DFT results

optB88-vdW gives Ag₄LiI₅ (space group R-3m) (remark: doubtful: it includes the strain energy of another functional's geometry) an E_f of -0.7 eV per atom. BEEF-vdW gives SeAsPO₆F₂ (space group P3) an E_f of -1.4 eV per atom. SCAN predicts that Sr₂ZrMnO₆ (space group Fm-3m) (remark: not the ground state; doubtful: it includes the strain energy of another functional's geometry) has an E_f of -3.2 eV per atom. SevenNet-l3i5 (machine-learned potential) predicts that La₂Ni₄AsPN₂ (space group Amm2) has an E_f of -0.8 eV per atom. r2SCAN+rVV10 predicts that TaTi₂Al₄ (space group I4/mmm) has an E_f of -0.3 eV per atom. DFT-r2SCAN gives MoAu (space group Pmmn) an E_f of 0.2 eV per atom. optB86b-vdW predicts that InVO₄ (space group I4₁/a) has an E_f of -2.2 eV per atom. DFT-r2SCAN predicts that MgGa₂SiO₆ (space group I4/m) has an E_f of -2.0 eV per atom. DFT-HSE06 gives Ca₂Ir (space group Fm-3m) an E_f of -0.2 eV per atom. PBEsol+D3(BJ) gives CdHg2Se3 (space group Cmc21) (remark: doubtful: it includes the strain energy of another functional's geometry) an E_f of -0.2 eV per atom. DFT (LDA) gives BaMgAg₂V₂O₈ (space group P-3) an E_f of -2.4 eV per atom. DFT-PBEsol gives La2ScSnN (space group P4/mmm) an E_f of -1.1 eV per atom.